Calculated properties

Compound & Space group & Theory & Remark & Result \\
\hline
Ag$_2$InSc$_8$ & C2/m & r2SCAN & - & incompressibility 65 GPa \\
HfLiS$_4$Sc & Imma & r²SCAN shifted to the HSE06 gap & - & long-wavelength refractive index 2.49; ε$_∞$ 6.22; 589 nm refractive index 2.73; long-wavelength refractive-index anisotropy 0.080; birefringence at 589 nm 0.144; direct absorption onset at α = 1 μm⁻¹ 2.35 eV \\
Na3Cr(PO4)2 & C2/m & r²SCAN+U & - & largest on-site spin moment (sphere-integrated) 2.45 Bohr magnetons \\
B$_2$Fe$_2$Ta & I4/mmm & r2SCAN & metallic, and in good metals electrons carry most of the heat & B/G ratio 1.58; longitudinal sound velocity 6.54 km s⁻¹; transverse speed of sound 3.83 km s⁻¹; Debye sound velocity v$_D$ 4.25 km s⁻¹; Debye temperature 587 K; minimum lattice thermal conductivity 1.7 W/mK \\
AsCaZn & C2/m & r²SCAN shifted to the HSE06 gap & - & refractive index (589 nm, 6° from c) 3.95; refractive index nearly perpendicular to (100) at a wavelength of 589 nm 4.38; refractive index at 589 nm for light polarized along b 4.67 \\
CdF$_6$LiPd & P4$_2$nm & r2SCAN & - & shortest Pd–F bond length 1.94 Å; shortest Li–F bond length 2.00 Å; shortest Cd–F bond length 2.15 Å \\
Sc3Mg2Pd4 & P-3m1 & r2SCAN & - & unscreened plasma frequency 3.63 eV; RMS Fermi velocity 3.42 ×10⁵ m/s; product of resistivity and mean free path 13.9 ×10⁻¹⁶ Ω m²; lowest Drude plasma frequency 3.23 eV; maximum Drude plasma frequency 3.81 eV; resistivity–mean free path product along the best axis 13.1 ×10⁻¹⁶ Ω m² \\
AgAl$_2$Ta & P4/mmm & r2SCAN & - & unscreened plasma frequency 4.29 eV; RMS Fermi velocity 6.72 ×10⁵ m/s; product of resistivity and mean free path 18.9 ×10⁻¹⁶ Ω m²; lowest Drude plasma frequency 4.01 eV; maximum Drude plasma frequency 4.42 eV; resistivity–mean free path product along the best axis 17.7 ×10⁻¹⁶ Ω m² \\